Calculated properties

In4AgRh3 in #166 / r2SCAN meta-GGA / volume 17.1 Å³ per atom
CuCa2Ge in #11 / r2SCAN meta-GGA / volume 24.4 Å³ per atom
CsUBr6 in R-3m / r2SCAN+U / volume 42.8 Å³ per atom
In2TeO6 in P42/mnm / r2SCAN meta-GGA / volume 12.4 Å³ per atom
HfY2P3 in #139 / r2SCAN meta-GGA / volume 20.9 Å³ per atom
SrRbSb in #62 / r2SCAN+rVV10 / volume 41.3 Å³ per atom
RhZnCa2O6 in #14 / r2SCAN meta-GGA / volume 11.4 Å³ per atom
VW4Mo3 in Immm / r2SCAN meta-GGA / volume 15.5 Å³ per atom
NpGaCs2Br6 in #12 / r2SCAN+U / volume 40.2 Å³ per atom
BaYB12 in Fm-3m / r2SCAN meta-GGA / volume 10.4 Å³ per atom
La2PtAgZn in P21/m / r2SCAN meta-GGA / volume 24.9 Å³ per atom
RhCoLa5 in #11 / r2SCAN meta-GGA / volume 31.8 Å³ per atom